Computed values

Task: estimate the DFT-PBE result for La2OSeS (Pmn2_1, orthorhombic) (remark: doubtful: it includes the strain energy of another functional's geometry).
Answer: energy of mixing from La2OS2 and La2OSe2 in the Pnma structure -4.215 meV/atom